We ran HSE06@PBE on AlBN2 in Amm2, No. 38 (under an applied pressure of 2 GPa) and found that its calculated minimum direct band gap is 4.325 eV. We ran HSE06@PBE on InGaAl2N4 in I-42m (+4.5% shear strain between [100] and [001]) and found that its calculated minimum direct band gap is 2.867 eV. When Sn4GeSi7 in Pm is calculated with PBEsol, the calculated minimum direct band gap is 0.180 eV. We ran HSE06@PBE on In2Si2O7 in Fd-3m (at 6 GPa) and found that its calculated minimum direct band gap is 4.420 eV. We ran rev-vdW-DF2 on GeBi2Se2Te2 in Imm2 (remark: doubtful: the gap is so narrow that the bands may be crossed or inverted) and found that its calculated minimum direct band gap is 0.139 eV. We ran HSE06@PBE on InGaO3 (indium gallium oxide) in R32, No. 155 (+3% isotropic strain within the (10-10) plane) and found that its calculated minimum direct band gap is 2.918 eV. Measurements on unstrained InGaO3 (β-Ga2O3 type, C2/m) find a band gap of 3.3 eV (approximate). We ran r2SCAN on SiC in P-6m2, No. 187 and found that its calculated minimum direct band gap is 3.186 eV. Measurements on SiC (cubic, F-43m) find a smallest direct gap of 6.0 eV (300 K). When Ga3PAs2 in P3m1, No. 156 (under an applied pressure of 6 GPa) is calculated with LDA, the calculated minimum direct band gap is 0.657 eV.